{"formula": "surface reaction CH₃CHC(O)CHCHCHCH_ads → CH₂CHC(O)CHCHCHCH_ads + H_ads on single-crystal Ni(111)", "xc": "r²SCAN+rVV10//rev-vdW-DF2", "remark": "not checked against measurements; close to its periodic image, so may depend on the cell's size", "ΔE_rxn (species adsorbed separately) [eV]": -0.25}
{"formula": "surface reaction SiH₂N(C(CH₃)(NCH₃))(CH₃)(ads) → Me-amd(ads) + SiH₂(ads) on δ-Ni₂Si(100) (Ni termination, b < a < c)", "case": "Me-amd: N,N'-dimethylacetamidinate", "xc": "RPBE//rev-vdW-DF2", "remark": "not checked against measurements", "ΔE_rxn (species adsorbed separately) [eV]": 0.06}
{"formula": "the reaction CN* → C* + N* on Al/Co-terminated CoAl(110)", "xc": "RPBE//rev-vdW-DF2", "remark": "not checked against measurements", "ΔE_rxn (species adsorbed separately) [eV]": 0.39}
{"formula": "clean cobalt (0001) surface", "case": "reaction Mo(NMe2)4 → C8H23MoN4* + H* (by C-H scission; Mo(NMe2)4 = tetrakis(dimethylamido)molybdenum), 0.84 nm² of surface per supercell", "xc": "rev-vdW-DF2//r²SCAN+rVV10", "remark": "not checked against measurements", "annealed-surface reaction energy, separated reactants to adsorbed products [eV]": -3.02}
{"formula": "amorphous Al₂O₃ surface with an OH density of 7.2 nm⁻²", "case": "reaction O-[C4H12NSi]* + MoOCl4 → O-MoOCl3* + [C4H12NSi]Cl at a full inhibitor layer of bis(dimethylamino)dimethylsilane (bound by SiMe2(NMe2)2 + H* → SiC4H12N* + C2H7N; 1.8 per nm²), less one molecule per cell,, 1.11 nm² of surface per supercell", "xc": "r²SCAN+rVV10", "remark": "not checked against measurements; one patch of a glass that a learned potential made; other bonds change too; the slab has a lower form", "reaction energy with the products still adsorbed, referenced to the separated reactants [eV]": -1.05, "ΔE_rxn (separated reactants → separated products) [eV]": -0.24}
{"formula": "amorphous SiO2 with 4.1 OH per nm²", "case": "reaction O-[C4H12NSi]* + Hf(MeCp)2Me2 → O-Hf(MeCp)2Me* + [C4H12NSi]Me (Hf(MeCp)2Me2 = dimethylbis(methylcyclopentadienyl)hafnium) at a full inhibitor layer of bis(dimethylamino)dimethylsilane (bound by SiMe2(NMe2)2 + H* → SiC4H12N* + C2H7N; 2.1 per nm²), 1.45 nm² cell", "xc": "optB88-vdW//r²SCAN+rVV10", "remark": "not checked against measurements; one patch of a glass that a learned potential made; the slab has a lower form", "reaction energy with the products still adsorbed, referenced to the separated reactants [eV]": -0.07, "ΔE_rxn (separated reactants → separated products) [eV]": -0.26}
{"formula": "clean copper (111) surface", "case": "reaction CoCp2 → Co(C5H5)* + C5H5* (CoCp2 = bis(cyclopentadienyl)cobalt) at a full inhibitor layer of acetylacetone (enol) (bound by Hacac → C5H7O2* + ½ H2; 2.7 per nm²), less one molecule per cell,, 1.48 nm² of surface per supercell", "xc": "r²SCAN+rVV10", "remark": "not checked against measurements; the inhibitors move aside, over an unknown barrier", "reaction energy with the products still adsorbed, referenced to the separated reactants [eV]": -1.34}
{"formula": "the reaction Mo(C2H4)Cl3* → MoCl3* + C2H4* on Mo(110)", "xc": "rev-vdW-DF2", "remark": "this method puts whole depositions too far uphill", "ΔE_rxn (species adsorbed separately) [eV]": 0.52}
{"formula": "the reaction AlCpCl2* → AlCl2* + (Cp)* on Al-terminated RuAl(100)", "xc": "r²SCAN+rVV10//rev-vdW-DF2", "remark": "this method puts whole depositions too far uphill", "ΔE_rxn (species adsorbed separately) [eV]": 0.55}
{"formula": "CCHC(a) → CHC(a) + C(a) on the rhodium (111) surface", "xc": "r²SCAN+rVV10//rev-vdW-DF2", "remark": "not checked against measurements; the slab's lower magnetic state isn't used", "ΔE_rxn (species adsorbed separately) [eV]": -0.18}
{"formula": "surface reaction CH₂CHCH₂O_ads → CH₂CHCHO_ads + H_ads on single-crystal Ru(0001)", "xc": "optB88-vdW//rev-vdW-DF2", "remark": "not checked against measurements", "ΔE_rxn (species adsorbed separately) [eV]": -0.35}
{"formula": "amorphous Si2N2O with 1.7 NH2, 3.4 OH and 3.4 NH per nm²", "case": "reaction N-H* + PH2(tBu) → N-PH2* + isobutane (PH2(tBu) = (tert-butyl)phosphine), 1.18 nm² cell", "xc": "rev-vdW-DF2//r²SCAN+rVV10", "remark": "not checked against measurements; its edge-sharing tetrahedra may be unusually reactive; one patch of a glass that a learned potential made; the slab has a lower form", "reaction energy with the products still adsorbed, referenced to the separated reactants [eV]": -0.33, "ΔE_rxn (separated reactants → separated products) [eV]": -0.11, "energy of the separated products relative to the separated reactants, with surface annealing [eV]": -0.25, "desorption energy E_des of the gas-phase product [eV]": 0.22}
{"formula": "cyclo[CH₂CH₂CHCHCH]* dissociation to CpH* and H* over Al/Ni-terminated NiAl(110)", "xc": "r²SCAN+rVV10//rev-vdW-DF2", "remark": "not checked against measurements", "ΔE_rxn (species adsorbed separately) [eV]": -0.17}
{"formula": "reaction MeCpH* → (MeCp)* + H* on Al/Sc-terminated Al3Sc(111)", "case": "MeCpH: 1-methylcyclopentadiene", "xc": "RPBE//rev-vdW-DF2", "remark": "not checked against measurements", "ΔE_rxn (species adsorbed separately) [eV]": -0.78}
{"formula": "reaction Ti(N(CH3)2)2Cl2* + H* → Ti(N(CH3)2)2Cl* + HCl* on Al-terminated Al3Ti(110)", "xc": "RPBE//rev-vdW-DF2", "remark": "this method puts whole depositions too far uphill", "ΔE_rxn (species adsorbed separately) [eV]": 0.93}
{"formula": "Si₄₂C₁₀O₆₄ model of amorphous silicon oxycarbide containing 9 at.% carbon and no hydrogen", "case": "reaction Si-C + H2O → Si-OH + H-C of one molecule with one Si-C bond, for cleavage of one typical Si–C bond of length 1.89 Å, Si center bound to 3 O and 1 C, departing C bound to 4 Si, angles at C of 107°, 114° and 117° to the bond", "xc": "r²SCAN+rVV10", "remark": "this method missed its lab check on reaction energies; the glass is a bond-switching model", "reaction energy relative to the gas-phase molecule and the pristine glass (negative = exothermic) [eV]": 0.72}
{"formula": "amorphous HfO2 with 6.7 OH per nm²", "case": "reaction [C6H13S]* + Hf(NMe2)4 → NMe2* + [C6H13S]Hf(NMe2)3 (Hf(NMe2)4 = tetrakis(dimethylamido)hafnium) at a full inhibitor layer of hexanethiol (bound by HexSH + OH* → C6H13S* + H2O; 4.2 per nm²), less one molecule per cell,, 1.19 nm² cell", "xc": "ωB97M-V//r²SCAN+rVV10", "remark": "not checked against measurements; in the adsorbed product the ligand only bridges to the surface; one patch of a glass that a learned potential made", "reaction energy with the products still adsorbed, referenced to the separated reactants [eV]": -0.46}
{"formula": "reaction of adsorbed Ta(CH₃)(NH)Cl₂ with adsorbed H to form adsorbed Ta(NH)Cl₂ and CH₄ on the N-terminated (101̄1) surface of ε-TaN", "xc": "rev-vdW-DF2", "remark": "this method puts whole depositions too far uphill", "ΔE_rxn (species adsorbed separately) [eV]": 0.28}
{"formula": "Ir(CH₂CHCH₂)(CO)* → Ir(CO)* + CH₂CHCH₂* on Ir(111)", "xc": "RPBE//rev-vdW-DF2", "remark": "this method puts whole depositions too far uphill", "ΔE_rxn (species adsorbed separately) [eV]": 0.48}
{"formula": "α-AlF3(01-12) at its fivefold site", "case": "ligand transfer F* + GeCl4 → Cl* + GeFCl3, which hands Cl to a top Al atom (originally bonded to 5 F), 1.92 nm² cell", "xc": "ωB97M-V//r²SCAN+rVV10", "remark": "not checked against measurements; the ligand ends on another atom", "ΔE_rxn (separated reactants → separated products) [eV]": 0.41, "desorption energy of the product molecule [eV]": 0.79}
{"formula": "surface reaction AlCl(ads) → Al(ads) + Cl(ads) on Al/Rh-terminated RhAl(110)", "xc": "rev-vdW-DF2", "remark": "this method puts whole depositions too far uphill", "ΔE_rxn (species adsorbed separately) [eV]": 0.78}
{"formula": "surface reaction Mo(NH₃)Cl(ads) → Mo(HCl)(NH₂)(ads) on Mo/N-terminated β-Mo₂N(001)", "xc": "rev-vdW-DF2", "remark": "this method puts whole depositions too far uphill", "ΔE_rxn (species adsorbed separately) [eV]": 1.58}
{"formula": "splitting of chemisorbed CH₃CHCHC(CH₃)O into adsorbed CH₃CCHC(CH₃)O and a hydrogen adatom on Al-terminated θ-CuAl₂(001)", "xc": "rev-vdW-DF2", "remark": "not checked against measurements", "ΔE_rxn (species adsorbed separately) [eV]": 0.28}
{"formula": "amorphous Ta3N5", "case": "reaction Ta-N + HF → Ta-F + H-N of one molecule with one Ta-N bond, at one 2.07 Å bond picked as typical, with the attacked Ta bonded to 5 N, and the leaving N to 3 Ta at angles of 103° and 121° to the bond", "xc": "PBE0-D3(BJ) on r²SCAN+rVV10 geometries", "remark": "the same calculation in r2SCAN+rVV10 missed its lab check on reaction energies; a learned potential made the glass; other bonds change too; the search is unsure in glasses with a metal; the molecule splits at another bond first; the attacked bond doesn't fully break", "reaction energy relative to the gas-phase molecule and the pristine glass (negative = exothermic) [eV]": -0.49}